ZrAl₂CaO₆ (R32, No. 155) was studied in SevenNet-0 (machine-learned potential) (remark: without LO-TO splitting), where its ω_max(Γ) equals 773 1/cm.
Cd5ZnS5Se (P2) was studied in SevenNet-l3i5 (machine-learned potential) (remark: without LO-TO splitting), where its ω_max(Γ) equals 276 1/cm.
MgMoO4 (Cmcm) was studied in SevenNet-0 (machine-learned potential) (remark: without LO-TO splitting), where its ω_max(Γ) equals 909 1/cm.
Within LDA, half-Heusler PtHfGe (F4̄3m, No. 216) (remark: without LO-TO splitting) is found to have an ω_max(Γ) of 186 1/cm.
Within LDA, AlInPAs (P3m1, No. 156) (on the lattice of InGaPAs) (remark: without LO-TO splitting) is found to have an ω_max(Γ) of 414 1/cm.
Al₂GaSb₃ (I4̄m2, No. 119) (+1% uniaxial strain along [001], other dimensions held) was studied in MACE-MPA-0 (machine-learned potential) (remark: without LO-TO splitting), where its ω_max(Γ) equals 289 1/cm.
Within PBEsol, InAg3O2 (Cmce) (remark: without LO-TO splitting) is found to have an ω_max(Γ) of 508 1/cm.
NbTaC₂ (P6̄m2, No. 187) (-2.4% biaxial strain in the (0001) plane, other dimensions held) was studied in PET-OMat-S (machine-learned potential) (remark: without LO-TO splitting), where its ω_max(Γ) equals 686 1/cm.
Within GFN1-xTB (tight binding), PbSi₅N₈ (Pm, No. 6) (remark: without LO-TO splitting) is found to have an ω_max(Γ) of 968 1/cm.
MoN (P6₃/mmc, No. 194) (-2.4% biaxial strain in the (0001) plane) was studied in r2SCAN (remark: without LO-TO splitting), where its ω_max(Γ) equals 642 1/cm.
Within PBEsol, Al₄P₃As (Cm, No. 8) (remark: without LO-TO splitting) is found to have an ω_max(Γ) of 430 1/cm.
Within PBE, Pb₄SSe₃ (P4/mmm, No. 123) (-4.5% uniaxial strain along [001], other dimensions held) (remark: without LO-TO splitting) is found to have an ω_max(Γ) of 211 1/cm.
Within PBE, IrMoSi (F4̄3m, No. 216) (on the lattice of MoCoSi) (remark: without LO-TO splitting) is found to have an ω_max(Γ) of 386 1/cm.
Within CHGNet 0.3.0 (machine-learned potential), GaBAs₂ (R3m, No. 160) (+2% biaxial strain in the (10-10) plane, other dimensions held) (remark: without LO-TO splitting) is found to have an ω_max(Γ) of 462 1/cm.
SnTaSr₂O₆ (P4/mmm, No. 123) was studied in MACE-MPA-0 (machine-learned potential) (remark: without LO-TO splitting), where its ω_max(Γ) equals 580 1/cm.
Cu₃SbTe₄ (Pm3̄m, No. 221) was studied in PET-OMat-S (machine-learned potential) (remark: without LO-TO splitting), where its ω_max(Γ) equals 204 1/cm.